Simulation summary

According to HSE06 + spin-orbit coupling, mobile holes (h⁺) in LaSeF (lanthanum fluoride selenide) (P6₃/mmc, No. 194) has a Seebeck coefficient at 900 K (doping 1e+18 per cm³) of 671 μV/K, a Seebeck coefficient at 900 K (doping 1e+19 per cm³) of 473 μV/K, a Seebeck coefficient at 900 K (doping 1e+20 per cm³) of 280 μV/K and a Seebeck coefficient at 900 K (doping 1e+21 per cm³) of 119 μV/K.

At the HSE06 + spin-orbit coupling level, n-type carriers in TeO₂ (tellurium dioxide) (Ima2, No. 46) shows a highest power factor over relaxation time (300 K) of 13 ×10¹⁰ W/(m K² s), a highest power factor over relaxation time (600 K) of 31 ×10¹⁰ W/(m K² s) and a highest power factor over relaxation time (900 K) of 49 ×10¹⁰ W/(m K² s).

According to r2SCAN, LaInO₃ (lanthanum indate) (P6₃cm, No. 185) has a largest Pockels coefficient of 1.42 pm/V, a largest n3r of 12.1 pm/V and a largest n3r over the permittivity along the field of 0.82 pm/V.

According to r2SCAN + spin-orbit coupling, WMo₃Te₂Se₆ (P3m1, No. 156) (remark: The undoped crystal's own electrons and holes change the coefficient by 10 μV/K or more up to 10¹⁸ per cm³ at 600 K and up to 10²⁰ at 900 K, and the second set's often at heavier doping and lower temperature too. Those values, of which some even have their sign reversed, hang on the gap, and on giving electrons and holes the same relaxation time. r2SCAN usually makes a gap too narrow. HSE06 gives these bands a gap of 0.83 eV) has a undoped Seebeck coefficient (300 K) of -119 μV/K, a undoped Seebeck coefficient (600 K) of -131 μV/K and a undoped Seebeck coefficient (900 K) of -130 μV/K.

According to r2SCAN + spin-orbit coupling, electrons in YAgSn (P63mc) (remark: The undoped crystal's own electrons and holes change the coefficient by 10 μV/K or more up to 10²¹ per cm³ at 300 K, up to 10²¹ at 600 K and up to 10²¹ at 900 K, and the second set's often at heavier doping and lower temperature too. Those values hang on the overlap, and on giving electrons and holes the same relaxation time. r2SCAN can close a real gap. HSE06 gives these bands no gap) has a Seebeck coefficient at 600 K (doping 1e+18 per cm³) of -26 μV/K, a Seebeck coefficient at 600 K (doping 1e+19 per cm³) of -26 μV/K, a Seebeck coefficient at 600 K (doping 1e+20 per cm³) of -27 μV/K and a Seebeck coefficient at 600 K (doping 1e+21 per cm³) of -29 μV/K.

At the r2SCAN level, CaCu₂O₂ (I4₁/amd, No. 141) shows an energy above hull of 71 meV/atom, a cohesive energy of 4.65 eV/atom and a density of 5.07 g/cm³.

According to r2SCAN + spin-orbit coupling, HfGeTe (P4/nmm) (remark: The undoped crystal's own electrons and holes change the coefficient by 10 μV/K or more up to 10²¹ per cm³ at 300 K, up to 10²¹ at 600 K and up to 10²¹ at 900 K, and the second set's often at heavier doping and lower temperature too. Those values, of which some even have their sign reversed, hang on the overlap, and on giving electrons and holes the same relaxation time. r2SCAN can close a real gap. HSE06 gives these bands no gap) has a undoped carriers of each sign (300 K) of 7e+20 per cm³, a undoped carriers of each sign (600 K) of 7.4e+20 per cm³ and a undoped carriers of each sign (900 K) of 8e+20 per cm³.

According to r2SCAN + spin-orbit coupling, mobile holes (h⁺) in ZnSiO₃ (zinc metasilicate) (Ibam, No. 72) (remark: The holes are so heavy that they may hop rather than move in bands, which the calculation assumes) has a Seebeck coefficient at 600 K (doping 1e+18 per cm³) of 867 μV/K, a Seebeck coefficient at 600 K (doping 1e+19 per cm³) of 669 μV/K, a Seebeck coefficient at 600 K (doping 1e+20 per cm³) of 471 μV/K and a Seebeck coefficient at 600 K (doping 1e+21 per cm³) of 275 μV/K.